Computed values

| formula | symmetry | case | measured | method | remark | theoretical smallest direct gap [eV] |
|---|---|---|---|---|---|---|
| P | R-3m | -1.2% [0001] uniaxial strain | unstrained P (black phosphorus, Cmce): band gap = 0.3 eV (bulk) | vdW-DF2 | - | 2.796 |
| AgC4N3 | Ima2 | (010) plane strained biaxially by +1.6% | - | LC-ωPBE | - | 10.15 |
| KLiZnS2 | I-4m2 | - | - | PBEsol0 | - | 4.370 |
| PbHg3SSe3 | P3m1 | (0001) plane strained biaxially by -3% | - | PBE0 | doubtful | 1.293 |